First-principles data

r²SCAN gives an O atom (bonded to 1 In, 1 Ga and 1 Zn; 3.22 Å from the defect) at an O vacancy holding one H (charge +1; as H on metal; the missing O was bonded to 2 In and 1 Zn; nearest metals Zn at 1.9 Å, In at 2.1 Å, In at 2.3 Å, Ga at 3.2 Å and Ga at 3.3 Å) in a-InGaZnO4 cooled at a rate of 270 × 10¹² K/s (remark: such values missed their lab check; a learned potential made the glass) a NQCC C_Q for ¹⁷O of 5.39 MHz and an electric-field-gradient (EFG) asymmetry η of 0.35.
LAK on r2SCAN geometries predicts that an O atom (bonded to 4 Zn at 2.01 to 2.04 Å) in gallium zinc oxide (amorphous, 1 Ga per 2 Zn) (sample 1, generated by quenching, no defect introduced) (remark: such values missed their lab check; a learned potential made the glass) has a NQCC C_Q for ¹⁷O of 3.27 MHz.
LAK on r2SCAN geometries predicts that an O atom (bonded to 1 Ga and 2 Zn; to 1 In, 1 Ga and 2 Zn without the defect; 3.27 Å from the defect) at an O vacancy (charge +2; the missing O was bonded to 1 In, 1 Ga and 2 Zn; nearest metals Zn at 2.4 Å, In at 2.4 Å, Zn at 2.6 Å, Ga at 2.8 Å and Ga at 3.6 Å) in amorphous InGaZnO_x (In/Ga/Zn molar ratio 1/1/2) (remark: such values missed their lab check; a learned potential made the glass; includes a lasting rearrangement of the glass; the sign means little, as η is near 1) has a NQCC C_Q for ¹⁷O of 4.21 MHz.
r²SCAN gives an O atom (bonded to 2 Ga and 1 Zn; 2.91 Å from the defect) at an O vacancy holding two H (charge 0; as two H on metals; the missing O was bonded to 2 In and 1 Ga; nearest metals In at 1.8 Å, Ga at 1.8 Å, In at 2.3 Å, Ga at 3.1 Å and Ga at 3.2 Å) in amorphous In-Ga-Zn oxide (In:Ga:Zn = 1:3:2) (remark: such values missed their lab check; a learned potential made the glass) a NQCC C_Q for ¹⁷O of -4.14 MHz and an electric-field-gradient (EFG) asymmetry η of 0.53.
r²SCAN predicts that an O atom (bonded to 1 In and 2 Ga; 3.00 Å from the defect) at an O vacancy holding one H (charge -1; as H on metal; the missing O was bonded to 1 Ga and 2 Zn; nearest metals Ga at 1.5 Å, Zn at 1.7 Å, Zn at 1.8 Å, Zn at 2.7 Å and Ga at 3.3 Å) in amorphous InGaZnO_x (In/Ga/Zn molar ratio 1/3/6) (remark: such values missed their lab check; a learned potential made the glass; metals trap two of the electrons, and in HSE06 such forms are almost never as stable as charge +1) has a NQCC C_Q for ¹⁷O of 4.99 MHz and an electric-field-gradient (EFG) asymmetry η of 0.31.
HSE06 on r2SCAN geometries gives an O atom (bonded to 2 In and 2 Zn; 3.43 Å from the defect) at an O vacancy (charge +2; the missing O was bonded to 2 In, 1 Ga and 1 Zn; nearest metals Zn at 2.1 Å, In at 2.4 Å, Ga at 2.5 Å, In at 2.7 Å and Zn at 3.3 Å) in amorphous InGaZnO_x (In/Ga/Zn molar ratio 3/1/1) (remark: such values missed their lab check; a learned potential made the glass; includes a lasting rearrangement of the glass) a NQCC C_Q for ¹⁷O of 2.49 MHz.
LAK on r2SCAN geometries predicts that an O atom (bonded to 2 Ga and 2 Zn; 3.89 Å from the defect) at an O vacancy holding two H (charge 0; as two H on metals; the missing O was bonded to 2 In, 1 Ga and 1 Zn; nearest metals Zn at 1.9 Å, Ga at 2.1 Å, In at 2.5 Å, In at 3.1 Å and In at 3.6 Å) in amorphous In-Ga-Zn oxide (In:Ga:Zn = 3:2:1) (remark: such values missed their lab check; a learned potential made the glass) has a NQCC C_Q for ¹⁷O of -3.38 MHz.
r²SCAN gives an O atom (bonded to 3 In and 1 Zn; 2.85 Å from the defect) at an O vacancy holding one H (charge +1; as H on metal; the missing O was bonded to 3 In and 1 Zn; nearest metals In at 1.9 Å, In at 2.2 Å, In at 2.3 Å, Ga at 3.5 Å and Zn at 3.5 Å) in amorphous In-Ga-Zn oxide (In:Ga:Zn = 2:1:1) (remark: such values missed their lab check; a learned potential made the glass; includes a lasting rearrangement of the glass) a NQCC C_Q for ¹⁷O of -2.52 MHz and an electric-field-gradient (EFG) asymmetry η of 0.55.